First-principles data

Calculations on Al3As2Sb [P3m1] with DFT (LDA) yield a hole mass (harmonic mean over directions) of 0.235 m_e, a shear modulus (Hill average) of 38.39 GPa, a Young's modulus (Hill average) of 96.62 GPa, an elastic constant C11 of 124.2 GPa and an elastic constant C12 of 40.49 GPa.
Calculations on tetragonal Pb₂Hg₃Te₅ [I4̄m2] with DFT-PBEsol yield a lattice constant a of 4.704 Å, a lattice constant c of 35.25 Å, a density of 7.044 g/cm³ and a mean distance to the nearest neighbour of 2.917 Å.